DFT results

[DFT (r2SCAN)] Sr2LaPt9 (R-3m): mean Bader charge (Sr) = 1.38 e, mean Bader charge (La) = 1.77 e, mean Bader charge (Pt) = -0.50 e
[hybrid DFT (HSE06)] Cs3(SeO4)F (I4/mcm): theoretical least direct gap = 6.23 eV, theoretical band gap with spin-orbit coupling = 6.20 eV
[DFT (r2SCAN)] tetragonal LaCu₂Al₄Si (P4/nmm): bulk modulus = 100 GPa
[DFT (r2SCAN)] monoclinic KLiBeCl₄ (P2₁/m): nearest neighbours (Be–Cl) = 2.00 Å, nearest neighbours (Li–Cl) = 2.38 Å, nearest neighbours (K–Cl) = 3.19 Å
[hybrid DFT (HSE06)] monoclinic Na₃Y₂TiTe₆ (C2/m): theoretical least direct gap = 1.82 eV, theoretical band gap with spin-orbit coupling = 1.40 eV
[DFT (r2SCAN)] cubic Ni₃Sb₄O₆F₆ (I4̄3m): Neel temperature = 167 K, mean field temperature = 270 K, Curie Weiss temperature = -297 K, magnon bandwidth = 74 meV, fastest magnon speed = 26 km/s
[r2SCAN+rVV10] trigonal Pb₃As₂Se₆ (P3̄): volume = 29 Å³ per atom
[DFT (r2SCAN)] trigonal BaPdUO₆ (P3̄1c): field gradient Vzz (Ba) = -13.6 ×10²¹ V/m², field gradient's asymmetry (Ba) = 0.00, quadrupole coupling size (Ba) = 77.7 MHz, highest NQR line (Ba) = 38.8 MHz, field gradient Vzz (U) = 39.3 ×10²¹ V/m², field gradient's asymmetry (U) = 0.00
[DFT (r2SCAN)] Cu3AsS4 (I-42m): interband ε2 (0.5 eV) = 5.1, interband ε2 (0.75 eV) = 13, interband ε2 (1 eV) = 14, interband ε2 (1.25 eV) = 11, interband ε2 (1.5 eV) = 6.3, interband ε2 (2 eV) = 5.5
[DFT (r2SCAN)] Sr2Cu3ZnGe4 (P-4m2): field gradient Vzz (Sr) = 2.76 ×10²¹ V/m², field gradient's asymmetry (Sr) = 0.36, quadrupole coupling size (Sr) = 20.4 MHz, highest NQR line (Sr) = 3.36 MHz, field gradient Vzz (Zn) = -1.39 ×10²¹ V/m², field gradient's asymmetry (Zn) = 0.00
[hybrid DFT (HSE06)] MgTiW(PO4)3 (Cc): theoretical least direct gap = 1.77 eV
[r2SCAN+rVV10] triclinic AuIBr₃ (P1): states at the Fermi level per eV per atom of its element (Au 5d) = 0.035, states at the Fermi level per eV per atom of its element (I 5p) = 0.29, states at the Fermi level per eV per atom of its element (Br 4p) = 0.035